PET-MAD-S 1.6 (machine-learned potential) run on HfIr2In in I4/mmm finished: lowest Γ-point phonon frequency excluding acoustic modes (imaginary reported as negative) = 118.4 cm⁻¹
PBEsol run on Mg6InBi5 in P-1 finished: lowest Γ-point phonon frequency excluding acoustic modes (imaginary reported as negative) = 18.77 cm⁻¹
PET-OMat-S (machine-learned potential) run on MgYPd2 in P4/mmm finished: lowest Γ-point phonon frequency excluding acoustic modes (imaginary reported as negative) = 92.15 cm⁻¹
PBEsol run on Y2CuGa in P4/mmm finished: lowest Γ-point phonon frequency excluding acoustic modes (imaginary reported as negative) = 105.1 cm⁻¹
PBEsol run on TiIrP in P-62m finished: lowest Γ-point phonon frequency excluding acoustic modes (imaginary reported as negative) = 69.72 cm⁻¹
PET-OMat-S (machine-learned potential) run on HfMn4P2 in P4_2/mnm finished: lowest Γ-point phonon frequency excluding acoustic modes (imaginary reported as negative) = 84.23 cm⁻¹
PBEsol run on IrRh2Ni2Al5 in P4/mmm finished: lowest Γ-point phonon frequency excluding acoustic modes (imaginary reported as negative) = 71.91 cm⁻¹
PBEsol run on CdZn4S4Se in I-4m2 finished: lowest Γ-point phonon frequency excluding acoustic modes (imaginary reported as negative) = 51.00 cm⁻¹
PET-OMat-S (machine-learned potential) run on Na2PdH6 in Fm-3m finished: lowest Γ-point phonon frequency excluding acoustic modes (imaginary reported as negative) = 131.9 cm⁻¹
MACE-MPA-0 (machine-learned potential) run on WMoGeSi3 in Cmcm finished: lowest Γ-point phonon frequency excluding acoustic modes (imaginary reported as negative) = 102.3 cm⁻¹
PBEsol run on BaHfS3 in Cmcm finished: lowest Γ-point phonon frequency excluding acoustic modes (imaginary reported as negative) = 23.03 cm⁻¹
MEAM (force field) run on Fe3Co2Ni7 in C2 finished: lowest Γ-point phonon frequency excluding acoustic modes (imaginary reported as negative) = 129.8 cm⁻¹
PBEsol run on Cr2Pt6B in Fm-3m finished: lowest Γ-point phonon frequency excluding acoustic modes (imaginary reported as negative) = 58.67 cm⁻¹
PET-OMat-S (machine-learned potential) run on Cu4Si in I4/m finished: lowest Γ-point phonon frequency excluding acoustic modes (imaginary reported as negative) = 116.0 cm⁻¹
PBEsol run on Rb2TeSe2 in Cmc2_1 finished: lowest Γ-point phonon frequency excluding acoustic modes (imaginary reported as negative) = 49.28 cm⁻¹
SevenNet-0 (machine-learned potential) run on PdZn8 in I4/mmm finished: lowest Γ-point phonon frequency excluding acoustic modes (imaginary reported as negative) = 51.09 cm⁻¹